First-principles data

Calculations on the reaction C8H20NSi* → CH2* + C7H18NSi* at a full inhibitor layer of butyl(dimethylamino)dimethylsilane (bound by SiMe2(nBu)(NMe2) → SiC8H20N* + ½ H2; 1.9 per nm²) on bare Ru(0001) (1.57 nm² cell) with r²SCAN+rVV10 yield a Si-C distance at the transition state (a bond that the reaction breaks) of 2.02 Å, a lower bound on the transition state's imaginary frequency of 112 cm-1 and a zero-point correction to the activation barrier of -0.04 eV.
Calculations on the reaction C6H18NSi2* → CH2* + C5H16NSi2* at a full inhibitor layer of hexamethyldisilazane (bound by SiMe3(NHSiMe3) → Si2C6H18N* + ½ H2; 2.0 per nm²) on W(110) (clean surface) (1.48 nm² cell) with r²SCAN+rVV10 (remark: some of the layer's molecules broke further as it was packed) yield a Si-C distance at the transition state (a bond that the reaction breaks) of 2.04 Å, a lower bound on the transition state's imaginary frequency of 81 cm-1 and a zero-point correction to the activation barrier of -0.03 eV.